DFT results

RhSbSe(100) surface (space group P2_13, #198), slab: large / the study of adsorption in HSE06 (starting from r²SCAN+rVV10's structures) / CO adsorption energy (HSE06) -1.65 eV
Na2CuAs(100) surface (space group Cmcm, #63) / the study of adsorption in HSE06 (starting from r²SCAN's structures) / CO adsorption energy (HSE06) -0.12 eV